DFT results

Zn2CdMgO4 (Amm2, orthorhombic), (0 1 0) surface plane, 8.0 Å thick by HSEsol -> conduction band minimum below the vacuum level 4.98 eV
cobalt monoaluminide, thin film exposing the (001) face, thickness t ≈ 12 Å (ordered-cell indices) by PBEsol -> total magnetic moment per atom 0.19 Bohr magnetons per atom
Ca3SnTe4 (Pm-3m) by LDA -> average electron effective mass 0.08 m0
Mo4Nb3 (C2/m, monoclinic) by PBEsol -> a 18.25 Å, unit-cell edge length b 4.499 Å, c 2.766 Å, crystal density 9.740 g/cm^3, mean nearest-neighbour distance 2.729 Å, lattice parameter β (conventional cell) 95.89 °
indium metal (I4/mmm, tetragonal), (0 0 1) surface plane, 18.0 Å thick by PBE (remark: doubtful: it includes the strain energy of another functional's geometry) -> surface formation energy 0.34 J/m^2; vs observed: In (I4/mmm): mean surface energy 0.674 J/m² (high temperature, near melting point)
ZnCd3Se2Te2 (P3m1, trigonal), neutral Te antisite on the Se site (next to 3 Cd and 1 Zn), 32-atom supercell by optB86b-vdW -> calculated E_LUMO − E_HOMO 0.051 eV
Zn4Se3Te (P3m1, trigonal) by PET-OMat-S (machine-learned potential) -> bulk modulus B0 51 GPa
Al4NiIr2Ru (R-3m, rhombohedral) by LDA -> formation enthalpy -0.85 eV atom⁻¹
zinc tin antimonide (I-42d, tetragonal) by r2SCAN -> calculated E_LUMO − E_HOMO 0.162 eV, calculated maximum bandgap in the neighbourhood of the Fermi energy 0.228 eV; vs observed: band gap 0.4 eV (chalcopyrite)
chalcopyrite cadmium tin diarsenide (I-42d, tetragonal), (1 1 0) surface plane, 8.6 Å thick by PBE -> conduction band minimum below the vacuum level 4.27 eV; vs observed: CdSnAs2 (I-42d): electron affinity 4.9 eV
Ga2Li3 (R-3m, rhombohedral), (10-11) surface plane, 10.9 Å thick by r2SCAN+D3(BJ) -> N(E) within ~0.2 eV of EF 0.248 states/eV per atom
GeSiCSn (Pm, monoclinic), B at the C position (next to 3 Si and 1 Sn), doped with 16.7% boron by PBEsol -> N(E) within ~0.4 eV of EF 0.091 states/eV per atom
Sn2RbKO3 (R-3m, rhombohedral) by PBEsol (remark: doubtful: the cell and its end members may not have kept one structure) -> mixing enthalpy with respect to R-3m Rb2Sn2O3 and R-3m K2Sn2O3 2.157 meV/atom
2H-plumbous iodide (P-3m1, trigonal) by PBE+D3(BJ) -> hole conductivity effective mass (directional harmonic mean) 0.685 m0
Ti2CdMgO6 (R3, rhombohedral) by PBE+U -> cell volume per atom 11.3 A^3/atom
pentamolybdenum trisilicide (P6_3/mcm, hexagonal), Nb at the Mo position (15-fold site), site fraction 1/20 by PET-OMat-S (machine-learned potential) -> energy of substitution -0.65 eV